First-principles data

| Crystal | Symmetry | Case | Method | Mean outward displacement of first-shell atoms from the defect site [Å] | Largest displacement of a host atom [Å] |
|---|---|---|---|---|---|
| TiCrC<sub>2</sub> | R-3m | neutral Ti antisite on the Cr site, 28 atoms/cell | PBEsol | 0.041 | 0.043 |
| ThIr<sub>2</sub>Si<sub>2</sub> | P4/nmm | neutral vacant Ir site (4-fold site), 30 atoms/cell | r2SCAN | -0.035 | 0.080 |
| MoSi<sub>3</sub>C<sub>4</sub> | P3m1 | neutral vacant C site (site 3 of 4), 32 atoms/cell | r2SCAN | -0.128 | 0.451 |
| CaBe<sub>2</sub>Ge<sub>2</sub> | P4/nmm | neutral Be antisite on the Ge site (4-fold site), 30 atoms/cell | PBE | -0.060 | 0.182 |
| GeSi3 | P3m1 | neutral Ge vacancy, under -1.5% of biaxial strain in the (0001) plane, 36-atom cell | PBE | -0.353 | 0.432 |
| Ba<sub>2</sub>ZrSnO<sub>6</sub> | I4/m | neutral vacant Ba site, 30 atoms/cell | PBE | 0.066 | 0.117 |
| TiNi<sub>5</sub> | F-43m | neutral vacant Ni site (6-fold site), 24 atoms/cell | LDA | -0.137 | 0.179 |
| PbSiGe2 | R3m | neutral Pb vacancy, 28-atom cell | PBEsol | -0.646 | 0.827 |
| ordered Hg<sub>0.8</sub>Zn<sub>0.2</sub>Se | Cm | neutral vacant Se site (site 2 of 5), 30 atoms/cell | PBEsol | -0.172 | 1.940 |
| Sn3SSe2 | P-3m1 | neutral S vacancy, 24-atom cell | PBEsol | -0.078 | 0.129 |
| ordered Zr<sub>0.5</sub>Ti<sub>0.5</sub>H | Pmmm | neutral vacant Ti site, 32 atoms/cell | PBEsol | -0.151 | 0.170 |
| Ti<sub>4</sub>CN<sub>3</sub> | Cmmm | neutral C antisite on the N site (site 1 of 2), 32 atoms/cell | r2SCAN | -0.018 | 0.028 |
| ScInAlN3 | P-3m1 | neutral Sc vacancy, 48-atom cell | r2SCAN | 0.105 | 0.123 |
| ordered Hf<sub>0.5</sub>Zr<sub>0.5</sub>Se<sub>2</sub> | P-3m1 | neutral vacant Se site (next to 3 Hf), 24 atoms/cell | PBE+D3(BJ) | 0.053 | 0.054 |
| HfSiS | P4/nmm | neutral vacant S site, -1% biaxial strain in the (001) plane, 24-atom supercell | PBEsol | -0.020 | 0.052 |
| Li<sub>2</sub>CdSiO<sub>4</sub> | C2/m | neutral vacant Li site, 24-atom supercell, -2.4% in-plane biaxial strain, (001)-oriented in the ordered crystal's frame | PBEsol | 0.042 | 0.229 |
| phase III Na<sub>2</sub>SO<sub>4</sub> | - | neutral vacant O site (3-fold site), 28 atoms/cell | PBEsol | -0.199 | 0.277 |
| ordered YSc<sub>0.5</sub>Al<sub>0.5</sub>N<sub>2</sub> | R-3m | neutral vacant N site (next to 3 Sc and 3 Y), 32 atoms/cell | PBE | 0.063 | 0.076 |
| CoNiB<sub>2</sub> | Amm2 | neutral vacant Ni site, 24 atoms/cell | PBEsol | -0.042 | 0.112 |
| covellite CuS | P63/mmc | neutral Cu vacancy (3-fold site), 36-atom cell | PBE | -0.044 | 0.065 |
| ordered Li<sub>3</sub>OCl<sub>0.5</sub>Br<sub>0.5</sub> | P4/mmm | neutral vacant O site, 30 atoms/cell | PBE | 0.093 | 0.115 |
| MgAl<sub>2</sub> | Cmcm | neutral vacant Al site (next to 8 Al and 4 Mg), 36 atoms/cell | PBE | -0.023 | 0.208 |
| ordered In<sub>0.6</sub>Ga<sub>0.4</sub>P<sub>0.2</sub>As<sub>0.8</sub> | Cm | neutral vacant As site (next to 3 Ga and 1 In), 30 atoms/cell | PBEsol | -0.179 | 0.675 |
| ordered SnSi<sub>1.5</sub>Ge<sub>0.5</sub>N<sub>4</sub> | Pm | neutral vacant N site (site 3 of 8), 28 atoms/cell | r2SCAN | 0.017 | 0.168 |